crystal & space group & case & theory & remark & result \\
\hline
gallium(III) arsenide & - & nitrogen substitutional on arsenic complexed with a sulfur substitutional on arsenic (N$_\text{As}$–S$_\text{As}$), charge 0, spin 1/2, about Cs symmetry, nucleus: As with 4 Ga at 2.44 to 2.55 Å, 2.55 Å from the atom with the most spin, mean of 2 alike & r2SCAN on HSE06 geometries & this charge is never the stable one; probably depends on the cell's size; the isotropic part lacks core polarization; in a test radical the isotropic part was over 25% off the all-electron value & ⁷⁵As isotropic hfcc 152 MHz; axial hyperfine interaction parameter b for ⁷⁵As (where A∥ = a + 2b) 13.3 MHz \\
extra Ag atom in amorphous SiO$_{2}$ with one OH group per six Si & - & ε$_{F}$ = E$_{g}$/2, referenced to the VBM & r2SCAN & not checked against measurements; the glass is a bond-switching model & most stable charge state 1 e \\
orthorhombic nickel monosilicide & Pnma, No. 62 & C-O pair (C off-centre on a vacant Ni site and O off-centre on a vacant Ni site), MnP-type structure, 96-site supercell & r2SCAN & not checked against measurements; may include binding to the vacancies beside the guests; the two sharing one site, which wasn't tried, may be lower; the interaction reaches far, so further shells and periodic images may matter & E$_{bind}$ for the most energetically favourable geometry found (positive if bound) 1.510 eV \\
HCOOH adsorbed on Ir(111) precovered with 1.9 hfac per nm² & - & 1.61 nm² cell, hfac: hexafluoroacetylacetonate & rev-vdW-DF2 & - & net QTAIM charge on the adsorbate 0.06 e; adsorbate-induced work function change -0.44 eV; highest harmonic vibrational frequency of the adsorbate 3025 1/cm \\
the reaction HCOOH* → HCOO* + H* on Mo(110) precovered with 1.7 (CH3)3CN per nm² & - & 1.75 nm² cell & harmonic transition-state theory on RPBE//rev-vdW-DF2 & further bonds break past the saddle & log₁₀ of the forward rate constant k$_{f}$ (s⁻¹) at 200 °C 9.8; log₁₀ of the forward rate constant k$_{f}$ (s⁻¹) at 300 °C 10.4; log₁₀ of the forward rate constant k$_{f}$ (s⁻¹) at 400 °C 10.8; log10 k$_{b}$ (s⁻¹ per site, unit coverages) at 300 °C -1.4 \\
hexagonal Ta$_{2}$AlC & P6$_{3}$/mmc, No. 194 & zirconium substitutional on tantalum (Zr$_\text{Ta}$) & RPBE on r2SCAN geometries & not checked against measurements & Zr impurity formation energy, referenced to bulk Zr and bulk Ta -0.40 eV \\
a-InGaO (In:Ga = 2:1) & - & O atom (bonded to 1 In and 2 Ga; 2.77 Å from the defect) at interstitial H (charge -1; as a hydroxyl; nearest metals Ga at 2.5 Å, In at 2.6 Å, In at 2.7 Å, Ga at 2.8 Å and In at 3.5 Å) & r2SCAN & such values missed their lab check; a learned potential made the glass; it may ionize in a larger cell; metals trap two of the electrons, and in HSE06 such forms are almost never as stable as charge +1; the sign means little, as η is near 1 & NQCC C_Q for ¹⁷O 3.41 MHz; asymmetry parameter of the nuclear quadrupole interaction 0.95 \\
trigonal tungsten semicarbide & P$\bar{3}$1m, No. 162 & cadmium substitutional on carbon (Cd$_\text{C}$), most favorable crystallographically distinct site, rich conditions limited only by the pure elements or spontaneous vacancies, no other intermetallics or compounds included & PBEsol on r2SCAN geometries & not checked against measurements & heat of solution of bulk cadmium at the W-rich limit 7.01 eV; heat of solution of bulk cadmium at the C-rich limit 7.22 eV \\
bare Pt(111) & - & ordered monolayer of the sulfonic acid C18H38O3S (R-SO3H → RSO3* + ½ H2, R = octadecyl), 4.28 molecules per nm², 2 per cell & rev-vdW-DF2 & this kind of calculation missed its lab check; includes a rearrangement of the surface & adlayer thickness from the outermost atom of the uncoated surface to that of the adsorbates, disregarding hydrogen 20.2 angstrom \\
aluminium nitride & - & technetium substitutional on aluminum (Tc$_\text{Al}$), charge -2, spin 2, about Cs symmetry, nucleus: Al with 4 N at 1.82 to 1.91 Å, 3.01 Å from the atom with the most spin, mean of 2 alike & r2SCAN on HSE06 geometries & the isotropic part lacks core polarization & isotropic component of the aluminum-27 hyperfine interaction 3.54 MHz; b(²⁷Al) = (A$_{∥}$ − A$_{iso}$)/2 0.45 MHz \\
a-In–Ga–Zn–O with cation ratio In:Ga:Zn = 5:1:6 & - & In atom (with a share of the trapped electrons; neighbours O at 2.10, 2.42, 2.48, 2.49 and 2.56 Å; nearest metal Zn at 2.52 Å; 2.66 Å from the defect) at interstitial H (charge -1; as a hydroxyl; nearest metals Zn at 2.3 Å, Zn at 2.6 Å, In at 2.7 Å, In at 2.9 Å and In at 2.9 Å) & LAK on r2SCAN geometries & such values missed their lab check, which had only other elements; a learned potential made the glass; it may ionize in a larger cell; metals trap two of the electrons, and in HSE06 such forms are almost never as stable as charge +1; includes a lasting rearrangement of the glass & ¹¹⁵In nuclear quadrupole coupling constant (C_Q) -539 MHz; asymmetry parameter of the nuclear quadrupole interaction 0.20 \\
S vacancy near the h-BN/monolayer MoS$_{2}$ interface & - & 1.5 Å inside the MoS$_{2}$ monolayer, measured from interface 1 & HSE06+D3(BJ) & one site in one model; one charge is only metastable; includes a wider rearrangement of the stack; a broken-symmetry spin state; this method missed its lab check & energy separation from the monolayer MoS$_{2}$ VBM up to the (-1/-2) transition level 2.21 eV \\
3C-SiC & F-43m & Mn on Si's site, net spin 3 μB at charge 0 and 4 μB at charge -1 & HSE06 & - & generalized coordinate change ΔQ, charge states 0/-1 0.81 amu^½ Å; largest shift in atomic position between the relaxed 0 and -1 charge states 0.07 angstrom \\
single Ca adatom on a free-standing pristine GaS monolayer & - & relaxed adsorbed position, 64 atoms per periodic cell of the sheet & HSE06+rVV10 on r2SCAN+rVV10 geometries & - & HOMO level, with the atom-side vacuum level as zero -4.38 eV; energy of the lowest unoccupied state referenced to the atom-side vacuum level -2.43 eV \\
a-In–Ga–Zn–O with cation ratio In:Ga:Zn = 2:1:3 & - & In atom (bonded to 6 O; 3.69 Å from the defect) at interstitial H (charge -1; as H on metal; nearest metals Zn at 1.5 Å, Zn at 1.8 Å, Zn at 1.9 Å, Zn at 2.9 Å and Zn at 3.4 Å) & r2SCAN & not checked against measurements; a learned potential made the glass; usually not the lowest form at this charge; includes a lasting rearrangement of the glass; without the cell's charged background, about 0.2 eV higher per unit of positive charge; with the core hole its sign may differ & initial-state In 1s core-level binding energy shift relative to the In average in the defect-free film -0.37 eV; defect-induced initial-state shift in the In 1s binding energy of the same atom 0.35 eV \\
reaction AlH3(N(CH3)3)* → AlH3* + N(CH3)3* on Al/Rh-terminated RhAl(110) precovered with 5.9 Cl per nm² & - & periodic surface cell of 1.01 square nanometres & r2SCAN+rVV10//rev-vdW-DF2 & the same calculation in rev-vdW-DF2 missed its lab check on clean surfaces' barriers; the barrier may be too high, as the path starts above the reactants' lowest state; only an estimate, as no saddle converged & transition-state level on the energy profile, with the gas-phase reactant as zero -1.97 eV; E$_{TS}$(covered) − E$_{TS}$(clean), both relative to the gas phase 0.66 eV \\